Computed values

PBEsol ΔSCF on r²SCAN geometries gives the point defect Ag_Cd in sphalerite-type CdTe (charge -1, atom: Te with 1 Ag at 2.79 Å and 3 Cd at 2.80 Å, 2.8 Å from the defect) (remark: such values missed their lab check, which had only other elements) a Te 3d core-electron binding energy shift (ΔCEBE) relative to the pristine lattice of -0.43 eV.

r²SCAN+rVV10 predicts that B interstitial inside the layer of free-standing monolayer 1T-HfS2 (remark: a further charge may be stable) has a favoured charge state q for E_F in the middle of the gap of 1 e.

r²SCAN+rVV10 gives a cluster of 5 In atoms on the bare TiC(100) surface (energetically best mounded or standing shape) a shortest In-In internuclear distance in the cluster of 3.10 Å, a shortest distance to a surface C atom of 2.33 Å, a Q_Bader of the cluster of 0.66 e, a Hirshfeld-partitioned net spin moment on the supported cluster of 0.0 Bohr magnetons and a metal–support adhesion energy of the whole cluster, with the free cluster held in its adsorbed shape (positive if bound) of 6.29 eV.

optB86b-vdW gives the PtSSe-on-PtS2 bilayer with the PtSSe layer ordered Se-Pt-S upward, in the intermediate stacking midway between AbC AcB and AbC BaC (atomic planes listed from the bottom, A/B/C for anions, layers strained to share one in-plane unit cell) (remark: not checked against measurements; sensitive to the choice of valence shells) an energy measured from that of the AbC AcB stacking sequence of 31.50 meV per unit cell and a vertical distance between the nearest atomic planes of adjacent layers of 3.019 Å.

LAK on r²SCAN geometries predicts that a Zn atom (neighbours O at 1.87 and 1.99 Å; nearest metal Zn at 2.98 Å; 3.3 Å from the defect) with the most spin in its sphere at an O vacancy holding one H (charge 0; as H on metal; the missing O was bonded to 2 Ga and 1 Zn; nearest metals Ga at 1.7 Å, Zn at 2.0 Å, Ga at 2.9 Å, Zn at 3.0 Å and Zn at 3.3 Å) in non-crystalline Ga-Zn oxide of metal composition Ga:Zn = 1:5 (remark: a learned potential made the glass; it may ionize in a larger cell; this form is never the stable one in HSE06) has a s-like net spin within the atom's PAW radius of 0.147 electrons, a l = 1 projected spin population in the atom's PAW augmentation sphere of 0.065 electrons and a l = 2 spin population in the atom's PAW augmentation sphere of -0.005 electrons.

DFT-HSE06 predicts that Hf_Al-Ti_Al in wurtzite AlN (space group #186) (charge +1, spin 1/2, about Cs symmetry, nucleus: Al with 4 N at 1.87 to 1.91 Å, 2.96 Å from the atom with the most spin, mean of 2 alike) (remark: the isotropic part lacks core polarization) has an isotropic ²⁷Al HFCC of 3.60 MHz and an axial part b of the aluminum-27 hyperfine interaction (A∥ = A_iso + 2b) of 0.64 MHz.

TASK gives interstitial C near the a-HfO2/a-InGaZn4O7 interface (4.3 Å into the amorphous HfO2 from interface 1, bonded to 3 O at charge +4, bonded to 1 Hf + 2 O at charge +2) (remark: one site in one model; one charge is only metastable; includes a wider rearrangement of the stack; not converged with the cell's size; the same calculation in HSE06 missed its lab check) a (+4/+3) charge transition level above the a-InGaZn4O7 VBM of 3.65 eV and a (+4/+2) charge transition level above the a-InGaZn4O7 VBM of 2.57 eV.

r²SCAN+rVV10//rev-vdW-DF2 predicts that SiHCl3* → SiHCl2* + Cl* on Si-terminated tetragonal MoSi2(112) with 8.1 Cl/nm² preadsorbed (A = 1.24 nm²) (remark: the same calculation in rev-vdW-DF2 missed its lab check on clean surfaces' barriers; the layer has a lower arrangement that the search missed; the surface itself rearranges; the layer rearranges into a higher form than its reference, and a lower one may exist; may include a further rebuilding of the surface; it binds differently on the clean surface) has a ΔE_a,app (covered − clean), with gas-phase reference states of 2.31 eV.

DFT-HSE06 predicts that the complex formed by As replacing Si and vanadium replacing Si in 4H-SiC (space group #186) (on a hexagonal Si lattice site and a quasi-cubic Si lattice site, respectively, total spin moment 1 μB in the +1 charge state and 2 μB in the 0 charge state) (remark: such energies were too low in their lab check) has a classical (Franck-Condon) emission energy for radiative electron capture at charge +1 of 1.24 eV, a vertical photoionization energy for electron emission from charge state 0 of 1.99 eV, an E_em for hole capture at q = 0 (vertical, if radiative) of 1.15 eV and an optical ionization energy (vertical) for hole detrapping from charge +1 of 1.90 eV.

DD-PBE0 on HSE06 geometries gives W on In's site next to Zn on Ga's site in InGaZnO4 (space group P2/m) (Ga and Zn ordered in rows, charge 0, spin 1, on the In site with 6 O at a mean 2.19 Å, about Cs symmetry, nucleus: Zn with 4 O at 1.97 to 2.07 Å, part of the defect, 3.62 Å from the atom with the most spin) (remark: sensitive to the k-mesh) an eQV_zz/h (⁶⁷Zn) of 8.33 MHz and a site spin magnetisation (Voronoi-cell integration) of 0.002 electrons.

rev-vdW-DF2 predicts that an ordered monolayer of the carboxylic acid C7H6O2 (R-COOH → RCOO* + H*, R = phenyl, H* on a surface anion) on clean h-La2O3(0001) surface (remark: this kind of calculation missed its lab check; at one density or more, includes a rearrangement of the surface) has a most stable coverage by energy per molecule (among 2.99, 3.74 and 4.99) of 4.99 molecules/nm².

r²SCAN+rVV10//rev-vdW-DF2 gives the reaction Ru(Me-amd)2(CO)2* → Ru(CH3NC(CH3)NCH2)(Me-amd)(CO)2* + H* on Ru(10-15) precovered with 5.9 Al per nm² (1.69 nm² cell, Me-amd: N,N'-dimethylacetamidinate) (remark: the same calculation in rev-vdW-DF2 missed its lab check on clean surfaces' barriers) a forward activation barrier from the adsorbed reactant of 0.87 eV and a transition-state energy relative to the gas-phase reactant of -3.85 eV.

PBEsol on rescaled r²SCAN geometries gives a free-standing 0.62 nm thick (110) film of OsSi (space group Pm-3m) (3 atomic layers, 300 K, current along [1-10]) (remark: not checked against measurements) a G_ball/W (ΔE_F = -0.2 eV) of 6.83 G₀/nm, a G_ball/W (ΔE_F = -0.1 eV) of 6.81 G₀/nm, a G_ball/W (ΔE_F = +0.1 eV) of 6.35 G₀/nm and a G_ball/W (ΔE_F = +0.2 eV) of 6.28 G₀/nm.

r²SCAN ΔSCF on r²SCAN+rVV10 geometries predicts that a surface Al atom (bonded to 3 O, and to Cl of the adsorbate; 0.3 Å above the adsorbate-free surface's top heavy atom; one of 3 alike) beside intact adsorbed InCl3 on bare α-Al2O3(0001) (coverage 0.73 per nm²) (remark: its lab check passed, but had no case like this; its calibration, in a metal, may not carry over) has an Al 2p3/2 BE (vs. E_vac of the adsorbate-free surface, one-point calibration to experiment) of 79.08 eV.

ωB97X-D3(BJ) predicts that the transition state of the gas-phase oxidative addition Ni(CO)3 + H2S → NiH(SH)(CO)3 (singlet path) has a magnitude of ν_imag of 329 cm-1 and a sum of Hirshfeld atomic charges Σq over the fragment from reactant 1 of 0.30 e.

DFT-r2SCAN gives Sc solute atom at the Σ9 (221) symmetric tilt grain boundary about the [1-10] axis in body-centred cubic Mo (solute coverage of one atom per 0.89 nm²) (remark: this method missed its lab check) a solute segregation energy to the lowest-energy site from a substitutional site in bulk Mo (negative if bound) of -1.34 eV.

DFT-r2SCAN predicts that Fe migration by the vacancy mechanism in MoP (space group P-6m2) (on Mo's site, paired with a vacancy of Mo) (remark: not checked against measurements; activation energies built on it missed their lab check) has a barrier to migration parallel to the (001) plane of 3.82 eV, an upper bound on the barrier to 3D long-range migration, E_m of 5.22 eV and a highest transition-state energy among the impurity hops, referenced to the ground-state impurity–vacancy complex of 1.47 eV.

DFT-r2SCAN gives BP (space group #216) (under [100] uniaxial tensile stress) (remark: past the first instability in r2SCAN) an ε_trans along [010] at ε_axial = +30% of -0.4 %, an ε_trans along [010] at ε_axial = +32.5% of -0.3 %, an ε_trans along [010] at ε_axial = +35% of -0.5 %, an ε_trans along [010] at ε_axial = +37.5% of -0.4 % and an ε_trans along [010] at ε_axial = +40% of -0.9 %.

ωB97M-V/SMD//B3LYP-D4 predicts that the aqueous wet-etch step in which two HF together break the Si-O bond of the SiO2 model Si(OSiH3)2(OH)-OH (associative route in 1 M pre-associated etchant with 3 extra explicit solvent waters) (remark: this method missed its lab check) has a G_rel of the reactant complex (RC) at 25 °C, with the infinitely separated reactants set to zero of 30.2 kJ/mol, a Gibbs free energy of the first transition state (Si-F bond formation and H transfer) relative to the separated reactants at 25 °C of 60.4 kJ/mol, a ΔG of the first intermediate (adduct) vs. separated reactants at 25 °C of 47.0 kJ/mol, a G_rel of intermediate 2 (adduct, 25 °C, reference: reactants at infinite separation) of 26.9 kJ/mol, a ΔG(TS3, Si–O cleavage) vs. separated reactants at 25 °C of 33.6 kJ/mol and a relative Gibbs energy of the post-reaction complex (25 °C, separated reactants as zero) of 6.8 kJ/mol.

r²SCAN on HSE06 geometries gives F_N-Mn_Ga in wurtzite GaN (space group #186) (+2 charge state, spin-2, near-Cs symmetry) a combined contribution of all fluorine atoms to the net spin magnetisation of 0.06 electrons, a combined contribution of all gallium atoms to the net spin magnetisation of 0.10 electrons, a combined contribution of all manganese atoms to the net spin magnetisation of 3.78 electrons and a combined contribution of all nitrogen atoms to the net spin magnetisation of 0.06 electrons.

HSE06 (relaxed in HSE06) + transition-state theory with r²SCAN prefactors gives interstitial H in non-crystalline In-Nb oxide of metal ratio In:Nb = 5:1 (site-averaged) (remark: a learned potential made the glass; not checked against measurements; in r2SCAN it would probably ionise first at some sites) a log₁₀ Γ (Γ in s⁻¹), minimum-barrier H hop between metal sites, charge -1, T = 100 °C of 0.1, a log₁₀ Γ (Γ in s⁻¹), minimum-barrier H hop between metal sites, charge -1, T = 250 °C of 3.7 and a log₁₀ Γ (Γ in s⁻¹), minimum-barrier H hop between metal sites, charge -1, T = 400 °C of 5.8.

DFT (LDA) gives Hf0.5Zr0.5O2 in the polar orthorhombic Pca2_1 phase (+2% biaxially strained (101) film, disorder represented by a single Hf16Zr16O64 SQS, concerted polarization flip, polar and spacer layers exchanging roles) (remark: not checked against measurements) a switched charge density along c divided by two (P_s) of 51.4 μC/cm².

G0W0@ωB97X-D3(BJ)//ωB97X-D3(BJ) predicts that gaseous CrOF3 (name: trifluorooxochromium) (remark: not checked against measurements) has a negative of the energy of occupied level 1 relative to vacuum, counted from the highest, degenerate levels grouped of 12.1 eV, a negative of the energy of occupied level 2 relative to vacuum, counted from the highest, degenerate levels grouped of 14.7 eV, a negative of the energy of occupied level 3 relative to vacuum, counted from the highest, degenerate levels grouped of 15.1 eV, a negative of the energy of occupied level 4 relative to vacuum, counted from the highest, degenerate levels grouped of 15.5 eV, a negative of the energy of occupied level 5 relative to vacuum, counted from the highest, degenerate levels grouped of 16.0 eV and a negative of the energy of occupied level 6 relative to vacuum, counted from the highest, degenerate levels grouped of 16.7 eV.

HSE06 (relaxed in HSE06) gives oxygen vacancy in 3:1:2 amorphous In-Si-Zn oxide (In:Si:Zn cation ratio) (remark: a learned potential made the glass; not checked against measurements; the RPA puts such levels lower in energy; leaves out sites that trap nothing; some of its traps are shallow in r2SCAN, and may ionise in a larger cell) a standard deviation of the (+2/0) charge transition level over sites of 0.51 eV, a spread (1σ) of the +2/0 defect transition level over sites, once any downhill hop has occurred in each charge state of 0.42 eV and a σ of ε(+2/0) over sites, both charges on the same site of 0.57 eV.

RPBE//rev-vdW-DF2 gives AlH(CH3)2_ad on the NiAl(110) facet terminated by both Al and Ni and already bearing CH2CHCH2 at a surface density of 3.2 nm⁻² (A = 0.94 nm²) (remark: the same calculation in rev-vdW-DF2 missed its lab check on clean surfaces) an E_ad (negative = bound) of -0.45 eV and a coverage-induced change in adsorption energy from the clean surface (positive if weaker) of 0.61 eV.

DFT-HSE06 gives interstitial Ti in rhombohedral Bi2Te3 (space group R-3m) (remark: a lower state may be missing; a charge may not be stable; this method missed its lab check on levels) an E_ZPL (electron capture, initial charge +3) of 0.57 eV, a reorganization energy for electron capture by the q = +3 defect of 0.11 eV, a free-to-bound emission peak (radiative electron capture, initial q = +3) of 0.46 eV and a FWHM at room temperature of the luminescence from electron capture by a centre of charge +3 of 0.18 eV.

DFT-HSE06 predicts that the point defect O_As in ordered In0.25Al0.75As (space group #215) (chemically ordered alloy, elemental reservoirs (Δμ_i = 0 for all species)) (remark: not checked against measurements) has a defect formation energy at mid-gap of -1.11 eV, a favored charge state for the Fermi level at the gap center of -1 e, an E_form at the VBM (q = +1) of -2.15 eV and an E_form at the VBM (q = -1) of -0.03 eV.

rev-vdW-DF2 predicts that CH3 adsorbed on Al-terminated RuAl(100) precovered with 1.9 tmm per nm² (1.07 nm² cell, tmm: trimethylenemethane) has a sum of net atomic Bader charges over the adsorbate of -0.78 e, a change in work function due to adsorption of 0.23 eV and an ω_max of the adsorbate (harmonic) of 2963 cm-1.

rev-vdW-DF2 on r²SCAN+rVV10 geometries gives one Ta atom on free-standing pristine monolayer 1T-PtS2 (remark: the same calculation in r2SCAN+rVV10 missed its lab check; may not be converged; at its deepest site the atom has taken the place of one Pt, which it pushed off) an E_b at the lowest-energy site, relative to the free atom (positive = bound) of 7.90 eV.

DFT-HSE06 predicts that P on As's site in Al4Sb3As (space group P-43m) (an ordered alloy, with the pure elements as reservoirs) (remark: not checked against measurements) has a defect formation energy at mid-gap of -0.04 eV, a favored charge state for the Fermi level at the gap center of 0.00 e and an E_form at the VBM (q = 0) of -0.04 eV.

r²SCAN+rVV10 predicts that Ga substituting for Sn next to a S vacancy in free-standing monolayer 1T-SnS2 (remark: such values missed their lab check) has a (0/-1) CTL above the VBM of 1.81 eV, a (0/-1) CTL below the CBM of 0.14 eV and an ε(0/-1) vs. vacuum of -5.30 eV.

r²SCAN+rVV10 gives the reaction Si-H + NH3 → Si-NH2 + H2 of one molecule with one Si-H bond in Si52N56H16 supercell representing Si-rich amorphous SiN:H with 13 at% H (at one 1.49 Å bond picked as typical, with the attacked Si bonded to 1 H, 2 N and 1 Si, and the leaving H to 1 Si, at the transition state) (remark: the glass is a bond-switching model; a higher saddle may lie on the way) a Bader charge on the attacked Si atom of 2.45 e, a q_Bader(leaving H) of -0.54 e, a Bader charge of the nitrogen from the molecule of -1.47 e and a Bader charge of the transferred hydrogen of 0.48 e.